Computed values

Within r2SCAN meta-GGA, cubic ScRu2Bi (Fm-3m) is found to have a Sc 3d partial density of states at the Fermi level per eV per Sc atom of 0.005, a Ru 4d partial density of states at the Fermi level per eV per Ru atom of 0.087, a Bi 6s partial density of states at the Fermi level per eV per Bi atom of 0.002 and a Bi 6p partial density of states at the Fermi level per eV per Bi atom of 0.006.
LaAgAuSn (F-43m) was studied in r2SCAN meta-GGA, where its La 5d partial density of states at the Fermi level per eV per La atom equals 0.49, its La 4f partial density of states at the Fermi level per eV per La atom equals 0.16, its Ag 4d partial density of states at the Fermi level per eV per Ag atom equals 0.029, its Au 5d partial density of states at the Fermi level per eV per Au atom equals 0.080, its Sn 5s partial density of states at the Fermi level per eV per Sn atom equals 0.077 and its Sn 5p partial density of states at the Fermi level per eV per Sn atom equals 0.44.
Within r2SCAN meta-GGA, orthorhombic CuMgVO4 (Cmcm) is found to have a mean Bader charge on copper atoms of 0.83 e, a mean Bader charge on magnesium atoms of 1.77 e, a mean Bader charge on vanadium atoms of 2.21 e and a mean Bader charge on oxygen atoms of -1.20 e.
Within r2SCAN meta-GGA, rhombohedral In6Bi (R-3) is found to have a mean Bader charge on indium atoms of 0.03 e and a mean Bader charge on bismuth atoms of -0.17 e.
Within HSE06 hybrid DFT, monoclinic EuSbO4 (P2_1/c) is found to have a computed smallest direct band-gap energy Eg,dir of 3.58 eV.
trigonal Ba6N3HBr2 (P-3m1) was studied in r²SCAN+rVV10, where its incompressibility equals 41 GPa.
HfAs2 (Pnma) was studied in r2SCAN meta-GGA, where its unscreened Drude plasma frequency ħω_p equals 1.59 eV, its minimum unscreened ħω_p over polarizations equals 1.15 eV, its ħω of the lowest plasmon equals 19.82 eV, its solar absorptivity of the opaque material equals 48 %, its luminous transmittance T_lum for a 10 nm thin film equals 20 % and its width of the energy range where the principal components of Re ε differ in sign equals 0.00 eV.
Within r²SCAN+SOC, trigonal TlLaSnBr6 (P-31c) is found to have a r²SCAN bandgap including SOC of 2.98 eV.
BaPd2InSn (P4/nmm) was studied in r2SCAN meta-GGA, where its N(EF) equals 0.44 per eV per atom.
Within r2SCAN meta-GGA, orthorhombic Ba2OF2 (Ibam) is found to have a ΔEf of -3.54 eV/atom.
tetragonal SmNi9In2 (P4/mbm) was studied in r2SCAN meta-GGA, where its mean atomic volume equals 13.5 Å3/atom.
tetragonal Y2ScGa9 (P4/mmm) was studied in r2SCAN meta-GGA, where its Re(ε) at 633 nm equals -12 and its ε2 at 633 nm equals 36.